Calculated properties

S on Si's site with added H near the interface of pseudomorphic Si0.75Ge0.25 on Si(001), 3.3 Å into the Si0.75Ge0.25 from interface 1 by HSE (remark: one site in one model; not checked against measurements) → binding energy (positive if bound) relative to interstitial H 8.3 Å into the Si0.75Ge0.25 (Fermi level at the VBM of Si0.75Ge0.25) 1.17 eV, binding energy (positive if bound) relative to interstitial H 8.3 Å into the Si0.75Ge0.25 (Fermi level at mid-gap of Si0.75Ge0.25) 1.85 eV, binding energy (positive if bound) relative to interstitial H 8.3 Å into the Si0.75Ge0.25 (Fermi level at the CBM of Si0.75Ge0.25) 1.27 eV